Calculated properties

With SevenNet-0 (machine-learned potential), we obtain for orthorhombic LaYCu2 (Amm2, #38) a lowest Γ-point phonon frequency excluding acoustic modes (imaginary reported as negative) of 58.44 1/cm.
Calculations on orthorhombic Al4AsP3 (Pmm2, #25) with DFT (LDA) yield a lowest Γ-point phonon frequency excluding acoustic modes (imaginary reported as negative) of 99.66 1/cm.
With DFT-HSE06, we obtain for L12 Fe3Ga (Pm-3m) a lowest Γ-point phonon frequency excluding acoustic modes (imaginary reported as negative) of 193.4 1/cm.
With DFT-PBEsol, we obtain for chalcopyrite silver aluminium sulfide ((110)-plane biaxial strain: +1.2%) a lowest Γ-point phonon frequency excluding acoustic modes (imaginary reported as negative) of 36.74 1/cm.
Calculations on orthorhombic lutetia (Lu2O3) (Pnma, #62) (using the Y2O3 cell parameters) with DFT-PBEsol yield a lowest Γ-point phonon frequency excluding acoustic modes (imaginary reported as negative) of 27.84 1/cm, an average ε∞ of 4.916 and a directionally averaged long-wavelength refractive index of 2.217. Experimentally, unstrained Lu2O3 (C, Ia-3) has a refractive index of 1.927 (at 589 nm). Experimentally, unstrained Lu2O3 (Ia-3) has an electronic permittivity of 4.
Calculations on monoclinic Zn5Ge (C2/m, #12) with DFT-PBEsol yield a lowest Γ-point phonon frequency excluding acoustic modes (imaginary reported as negative) of 75.73 1/cm.
With GFN1-xTB (tight binding), we obtain for wurtzite SiGe (under +3.6% shear between [11-20] and [0001]) a lowest Γ-point phonon frequency excluding acoustic modes (imaginary reported as negative) of 62.32 1/cm.
With DFT-r2SCAN, we obtain for tetragonal KHI2 (I4/mcm, #140) ((001)-plane biaxial strain: -1.5%) a lowest Γ-point phonon frequency excluding acoustic modes (imaginary reported as negative) of 28.58 1/cm, an average ε∞ of 3.372, a directionally averaged long-wavelength refractive index of 1.836 and a ne − no of -0.278.